[HISS] H_O in a-InNbO (In:Nb = 5:1) (remark: a learned potential made the glass; not checked against measurements): σ over sites of the H insertion energy per atom, from H₂ gas into the vacancy, empty charge state 0, filled charge state +1, E_F = CBM = 0.38 eV, σ over sites of the H insertion energy per atom, from H₂ gas into the vacancy, empty charge state +2, filled charge state +1, E_F = CBM = 0.28 eV
[r2SCAN meta-GGA] O vacancy occupied by a single H atom in amorphous In-Al-Zn-O (In:Al:Zn = 3:1:2) (remark: a learned potential made the glass; not checked against measurements): σ over sites of the H insertion energy per atom, from H₂ gas into the vacancy, empty charge state 0, filled charge state +1, E_F = CBM = 0.62 eV, σ over sites of the H insertion energy per atom, from H₂ gas into the vacancy, empty charge state +2, filled charge state +1, E_F = CBM = 0.44 eV